formula  symmetry  case  method  remark  result  measured
bixbyite indium oxide  -  B substituting for In (BIn), off-center B at the In(C2) site, vacancy-interstitial-like geometry, charge-neutral defect  HSE06 (partly with r2SCAN force constants) + T-matrix and Boltzmann transport  the same calculation in r2SCAN missed its lab check; rough, as it's largely extrapolated to long waves  lattice thermal conductivity at 300 K for a defect concentration of 1 × 10²¹ cm⁻³ 4.35 W m-1 K-1  -
InAl7N8  #8  Bi substituting for In (BiIn), ordered phase of the alloy  DD-RSH-CAM  -  most positive stable charge state 2 e  -
gaseous BMe2(AsH3)⁻  -  singlet, rearranged, anion of: (arsine)dimethylboron  ωB97X-D3(BJ)  -  net Hirshfeld charge on the B atom -0.09 e  -
a free-standing (010) film of 4 cation layers cut from non-polar orthorhombic (Pbcn) Hf0.5Zr0.5O2  -  indexed on a 4.9 × 5.7 × 5.2 Å cell, Hf and Zr in alternate planes, bare  r2SCAN+rVV10  not checked against measurements  mean Bader charge of the cations in cation layer 1 from the higher-vacuum-level face 2.60 e; mean Bader charge of the cations in cation layer 2 from the higher-vacuum-level face 2.67 e; mean Bader charge of the cations in cation layer 3 from the higher-vacuum-level face 2.67 e; mean Bader charge of the cations in cation layer 4 from the higher-vacuum-level face 2.60 e  -
polar orthorhombic (Pca21) Hf0.5Zr0.5O2 with In on 6.25% of the cation sites and Ta on 6.25% of the cation sites  -  σ = 0, one Hf14Zr14In2Ta2O64 SQS supercell, coherent polarization reversal with polar/spacer layer exchange  HSE06 on r2SCAN+rVV10 geometries  not checked against measurements; may be too low, as this method's own top may lie elsewhere; another path to the same state is lower  polarization switching barrier 37.0 meV per formula unit  -
o-ZrO2 (Pca2₁, polar)  -  (111) film at -2% in-plane biaxial strain, single-domain switching, cross-plane oxygen motion through Pbcm  r2SCAN  not checked against measurements  polarization switching barrier 126.2 meV per formula unit; Ps along c (ΔP/2) 65.4 μC/cm2  -
VSi2 (vanadium disilicide)  #180  (10-11) surface plane, outer planes as cut: Si/Si2/Si/VSi at depths of 0.0/0.6/1.2/1.7 Å  RPBE//rev-vdW-DF2  not checked against measurements  WF 4.90 eV  VSi2 (P6222): work function = 3.2 eV (298 K)
gas-phase reaction MoO2Br2 + Si(OCH3)(OSiH3)3 → MoO2(CH3O)Br + SiBr(OSiH3)3  -  second reactant: a molecular model of a methoxy group; surface modeled: silica  ωB97X-D3(BJ)  -  transition-state entropy at 298 K and 1 bar (relative to the separated reactants, singlet path) -235.7 J/(mol K); zero-point contribution to the transition-state enthalpy (relative to the separated reactants, singlet path) 5.4 kJ/mol  -
non-crystalline SiCN hydrogenated to 21 at.% H (cell formula Si46N32C26H28)  -  reaction Si-N + H2O → Si-OH + H-N of one molecule with one Si-N bond, at a typical 1.79 Å bond making Si–N–Si angles of 115° and 124°, target Si bonded to 4 N, leaving N to 3 Si  r2SCAN+rVV10  the glass is a bond-switching model; this glass's gap and easiest reactions may be those of defects  ΔE_ZPE at the TS (vs. free gas + empty glass) 0.01 eV; ΔZPE of reaction (vs. free molecule + bare glass) 0.12 eV  -
oxygen atom at a regular site near the amorphous HfO2/amorphous In2O3 interface  -  2.0 Å into the amorphous HfO2 from interface 1, total charge +1, reaction: O-H → H on another O, sought towards the channel's middle  HISS + transition-state theory with a kT/h prefactor  one path at one site in one model; an end point may not be fully relaxed; not checked against measurements  order of magnitude, log10(k/s⁻¹), of the forward rate with zero-point vibrational energy correction at 125 °C 9.9; order of magnitude, log10(k/s⁻¹), of the forward rate with zero-point vibrational energy correction at 400 °C 11.4; log10 k_−1 (k_−1 in s⁻¹, reverse step, ZPE-corrected) at 125 °C -5.2; log10 k_−1 (k_−1 in s⁻¹, reverse step, ZPE-corrected) at 400 °C 2.4  -
P42/nmc HfO2 containing 12.5 cation% V and compensating cation vacancies on 3.12% of the cation sites  -  fully relaxed Hf27V4O64 supercell, one special quasi-random structure  r2SCAN+rVV10  the tetragonal cell is distorted, and is tetragonal only on average  volume per cation site 33.09 Å³  -
CH3C(CH2)NCH adsorbate on CoSi2(111), Si-terminated  -  -  rev-vdW-DF2  this method missed its lab check  ΔEf (vs. CH4(g), NH3(g), H2(g)) 4.22 eV  -